Calculated properties

Task: estimate the RPBE//rev-vdW-DF2 result for the dissociation of adsorbed CHNH2 into adsorbed CHNH and H on Mo(321) (remark: not checked against measurements).
Answer: surface reaction energy ΔE, each adsorbate in its own cell -0.89 eV

Task: estimate the optB88-vdW//r²SCAN+rVV10 result for the reaction O-[C5H13O2Si]* + Hf(NMe2)4 → O-Hf(NMe2)3* + [C5H13O2Si]NMe2 (Hf(NMe2)4 = tetrakis(dimethylamido)hafnium) at a full inhibitor layer of trimethoxy(propyl)silane (bound by Si(nPr)(OMe)3 + H* → SiC5H13O2* + CH4O; 2.8 per nm²), less one molecule per cell, on amorphous SiO2 with 4.1 OH/nm² (1.45 nm² supercell) (remark: not checked against measurements; one patch of a glass that a learned potential made; the slab has a lower form).
Answer: reaction energy with the products still adsorbed, referenced to the separated reactants -0.41 eV and net reaction energy with reactants and products at infinite separation -0.54 eV

Task: estimate the r²SCAN on r²SCAN+rVV10 geometries result for the reaction Si-OH + HF → Si-F + H2O of one molecule with one Si-OH bond in amorphous SiO2 with one OH group per six Si atoms (Si36O75H6 model) (attack at Si in 4-fold O coordination, leaving O attached to 1 H and 1 Si with a bond angle of 122°, at one 1.62 Å bond selected for a low-energy TS) (remark: the same calculation in r2SCAN+rVV10 missed its lab check on reaction energies; the glass is a bond-switching model; counted from a lower form of the glass).
Answer: ΔE_rxn (vs. free molecule + empty glass, by-product removed to the gas phase, negative = favourable) -0.31 eV

Task: estimate the ωB97M-V//r²SCAN+rVV10 result for the reaction OH* + CF3COOH → O2CCF3* + H2O (surface group's replacement) on hydroxylated wurtzite ZnO(0001) surface with a bridging OH density of 5.6 nm⁻² (1.08 nm² surface cell) (remark: not checked against measurements; the polar slab has an unscreened field; the product isn't quite the equation's).
Answer: net reaction energy including product desorption, from separated reactants to separated products -1.22 eV, reaction energy from separated reactants to adsorbed products, before desorption -2.16 eV and desorption energy of the gas-phase product 0.94 eV

Q: What does r²SCAN+rVV10//rev-vdW-DF2 give for the reaction SiCl3I* → SiCl3* + I* on Ru/Si-terminated CsCl-type RuSi(110) (remark: not checked against measurements)?
A: The surface reaction energy ΔE, each adsorbate in its own cell is -1.77 eV.

Q: What does r²SCAN+rVV10//rev-vdW-DF2 give for cyclo[CH(O)CH2CH2CHCHCH]* → chd* + O* on Ru(0001) (chd: 1,3-cyclohexadiene) (remark: not checked against measurements)?
A: The surface reaction energy ΔE, each adsorbate in its own cell is -0.97 eV.

Task: estimate the RPBE//rev-vdW-DF2 result for the reaction TiCpCl2* → TiCpCl* + Cl* on Al-terminated γ-TiAl(110) (remark: this method puts whole depositions too far uphill; may include the slab's own magnetism).
Answer: surface reaction energy ΔE, each adsorbate in its own cell 0.11 eV

Task: estimate the optB88-vdW//rev-vdW-DF2 result for the dissociation of adsorbed N(CH3)3 into adsorbed CH3N(CH2)CH3 and H on Pt(111) (remark: not checked against measurements).
Answer: surface reaction energy ΔE, each adsorbate in its own cell -0.05 eV

Q: What does optB88-vdW//rev-vdW-DF2 give for the reaction cyclo[CH(SiI2)CHCHCHCH]* → cyclo[CH(SiI)CHCHCHCH]* + I* on Si-terminated TaSi2(10-12) (remark: not checked against measurements; the surface itself rearranges)?
A: The surface reaction energy ΔE, each adsorbate in its own cell is -0.41 eV.

Q: What does optB88-vdW//rev-vdW-DF2 give for SiHF3* → SiHF2* + F* on the Si-terminated NiSi2(111) surface (remark: not checked against measurements)?
A: The surface reaction energy ΔE, each adsorbate in its own cell is -0.46 eV.

Task: estimate the RPBE//rev-vdW-DF2 result for the AlH(CH3)2Cl* fragmentation step giving AlH(CH3)Cl* + CH3* on an Al3Sc(111) slab with an Al/Sc mixed termination (remark: this method puts whole depositions too far uphill).
Answer: surface reaction energy ΔE, each adsorbate in its own cell 0.10 eV

Task: estimate the r²SCAN+rVV10 result for the reaction O-H* + Ru(EtCp)2 → O-Ru(EtCp)* + EtCpH (Ru(EtCp)2 = bis(ethylcyclopentadienyl)ruthenium) at a full inhibitor layer of acetic acid (bound by AcOH + OH* → C2H3O2* + H2O; 5.7 per nm²), less one molecule per cell, on wurtzite-type CoO(0001) surface with a bridging OH coverage of 5.7 nm⁻² (model of the native oxide of Co) (1.40 nm² supercell) (remark: not checked against measurements).
Answer: reaction energy with the products still adsorbed, referenced to the separated reactants 1.06 eV and net reaction energy with reactants and products at infinite separation 1.84 eV

Task: estimate the r²SCAN+rVV10//rev-vdW-DF2 result for the reaction IrF* + H* → Ir* + HF* on Ir(211) (remark: this method puts whole depositions too far uphill).
Answer: surface reaction energy ΔE, each adsorbate in its own cell 1.39 eV

Q: What does r²SCAN+rVV10//rev-vdW-DF2 give for fluorine transfer from adsorbed SiF3I to the Si-terminated (10-11) surface of hexagonal MoSi2 to form adsorbed SiF2I (remark: not checked against measurements)?
A: The surface reaction energy ΔE, each adsorbate in its own cell is -0.64 eV.

Task: estimate the optB88-vdW//rev-vdW-DF2 result for decomposition of adsorbed CCHCHC(C)CHC to adsorbed CCHCHCCHC and adsorbed atomic carbon on the Rh(111) surface (remark: not checked against measurements).
Answer: surface reaction energy ΔE, each adsorbate in its own cell 0.27 eV

Task: estimate the rev-vdW-DF2 result for the reaction Al(iPr-amd)* → Al* + iPr-amd* on Al/Ni-terminated NiAl(110) (iPr-amd: N,N'-diisopropylacetamidinate) (remark: this method puts whole depositions too far uphill).
Answer: surface reaction energy ΔE, each adsorbate in its own cell 1.29 eV

Q: What does HSE06-D3(BJ)//r²SCAN+rVV10 with a ωB97M-V cluster correction give for the etch step (*Si)GeHCl2 → *SiH + GeCl2(g) (GeCl2 leaving) on H/Si(111) at a coverage of one H on every top-layer Si atom (1.15 nm² surface cell) (remark: r2SCAN+rVV10 missed its lab check on desorption)?
A: The reaction energy ΔE with the products at infinite separation is 0.94 eV and the desorption energy E_des of the volatile product is 0.44 eV.

Q: What does ωB97M-V//r²SCAN+rVV10 give for the reaction MoO2Cl2 → MoO2Cl* + Cl* at a full inhibitor layer of aniline (bound by aniline → aniline*; 0.9 per nm²) on a-Al2O3 with 7.2 F/nm² (1.11 nm² supercell) (remark: not checked against measurements; in the adsorbed product the ligand only bridges to the surface; one patch of a glass that a learned potential made; the slab has a lower form)?
A: The reaction energy with the products still adsorbed, referenced to the separated reactants is -0.73 eV.

Task: estimate the r²SCAN+rVV10 result for the reaction HfCp(NMe2)3 → C11H22HfN3* + H* (by C-H scission; HfCp(NMe2)3 = (cyclopentadienyl)tris(dimethylamido)hafnium) at a full inhibitor layer of trimethoxy(propyl)silane (bound by Si(nPr)(OMe)3 → SiC5H13O2* + CH2O* + ½ H2; 2.0 per nm²) on bare W(110) (1.48 nm² cell) (remark: not checked against measurements; a product has no bond to the surface, and might desorb; the inhibitors move aside, over an unknown barrier).
Answer: reaction energy with the products still adsorbed, referenced to the separated reactants -0.08 eV

Task: estimate the r²SCAN+rVV10 result for the reaction Al(CH3)3(g) → Al(CH3)2* + CH3* (dissociative adsorption; Al(CH3)2 goes to the Ga rest atom and CH3 to the Ga adatom) at an adatom and the nearest rest atom (bare Ga and bare Ga) on clean (2×2)-reconstructed GaN(0001) with gallium adatoms (1.05 nm² surface cell) (remark: not checked against measurements).
Answer: reaction energy from separated reactants to product -2.04 eV

Q: What does optB88-vdW//rev-vdW-DF2 give for N(CH3)2* + SiH2* formation from SiH2N(CH3)2* on the (210) plane of TiSi with a terminating Si layer (unit cell edges b < c < a) (remark: not checked against measurements)?
A: The surface reaction energy ΔE, each adsorbate in its own cell is 0.45 eV.

Q: What does ωB97M-V//r²SCAN+rVV10 with a CCSD(T) cluster correction give for the reaction Cl* + H* → HCl(g) (recombinative desorption; both atoms leave one Ge atom) with both atoms from the first of two neighbouring top atoms that aren't dimerised (GeH-Cl and GeH-H) on otherwise H-covered Si(001)-2×1, with its top three layers of Ge (2.36 nm² cell) (remark: not checked against measurements)?
A: The reaction energy with products at infinite separation is 1.52 eV, the ΔE(ads. products), pre-desorption reaction energy is 1.37 eV and the desorption energy of the gas-phase product is 0.15 eV.

Q: What does optB88-vdW//rev-vdW-DF2 give for the reaction Ti(N(CH3)2)2Cl* → Ti(N(CH3)2)2* + Cl* on Al-terminated Al3Ti(110) (remark: this method puts whole depositions too far uphill)?
A: The surface reaction energy ΔE, each adsorbate in its own cell is 0.45 eV.

Q: What does optB88-vdW//rev-vdW-DF2 give for the reaction Ta(NH)I4* → TaI4* + NH* on N-terminated ε-TaN(10-11) (remark: this method puts whole depositions too far uphill)?
A: The surface reaction energy ΔE, each adsorbate in its own cell is -0.16 eV.

Task: estimate the rev-vdW-DF2//r²SCAN+rVV10 result for the reaction MoF6 → MoF5* + F* on disordered RuO2 layer on Ru(0001), with 3.8 OH per nm² (a model of ruthenium's native oxide) (1.57 nm² cell) (remark: not checked against measurements; a structure isn't fully relaxed; its electronic state is in doubt; one patch of a glass that a learned potential made).
Answer: reaction energy with the products still adsorbed, referenced to the separated reactants -0.56 eV

Q: What does RPBE//rev-vdW-DF2 give for the reaction CH3C(O)O* → CH2C(O)O* + H* on Ni(111) (remark: not checked against measurements)?
A: The surface reaction energy ΔE, each adsorbate in its own cell is 1.15 eV.

Task: estimate the RPBE//rev-vdW-DF2 result for the reaction of adsorbed NH3 with adsorbed O to form adsorbed NH2 and adsorbed OH on the Si-terminated (111) surface of TiSi2 in the C54 structure (remark: not checked against measurements).
Answer: surface reaction energy ΔE, each adsorbate in its own cell 0.22 eV

Task: estimate the optB88-vdW//rev-vdW-DF2 result for Cu(P(CH3)3)(acac)(ads) → Cu(acac)(ads) + P(CH3)3(ads) on Cu(111) (acac: acetylacetonate) (remark: this method puts whole depositions too far uphill).
Answer: surface reaction energy ΔE, each adsorbate in its own cell 0.00 eV

Q: What does optB88-vdW//rev-vdW-DF2 give for SiBr3N(CH3)2* → SiBr2N(CH3)2* + Br* on the Si-terminated tetragonal WSi2(112) surface (remark: not checked against measurements)?
A: The surface reaction energy ΔE, each adsorbate in its own cell is -1.56 eV.

Q: What does r²SCAN+rVV10 give for the reaction Si-C + NH3 → Si-NH2 + H-C of one molecule with one Si-C bond in amorphous SiBCN with 8 at.% H (Si28B24N54C8H10 model) (site selected as typical, Si–C distance 1.81 Å, first shell of 2 N and 2 C for the attacked Si, 2 B and 2 Si for the leaving C, Si–C–neighbor angles 81°, 104°, 132°) (remark: this method missed its lab check on reaction energies; the glass is a bond-switching model; other bonds change too; this glass's gap and easiest reactions may be those of defects; the attacked bond doesn't fully break)?
A: The reaction energy ΔE referenced to the isolated molecule and the bare glass, negative if favorable is 2.89 eV.

Q: What does rev-vdW-DF2 give for the reaction cyclo[CH2CH2CH2CH2CH2CH]* → cyclo[CH2CH2CH2CH2CHCH]* + H* on Co(0001) (remark: not checked against measurements)?
A: The surface reaction energy ΔE, each adsorbate in its own cell is -0.42 eV.

Q: What does optB88-vdW//rev-vdW-DF2 give for the reaction Al(N(CH3)2)2(Me-amd)* → Al(N(CH3)2)(Me-amd)* + N(CH3)2* on Al-terminated RuAl(100) (Me-amd: N,N'-dimethylacetamidinate) (remark: this method puts whole depositions too far uphill)?
A: The surface reaction energy ΔE, each adsorbate in its own cell is 0.49 eV.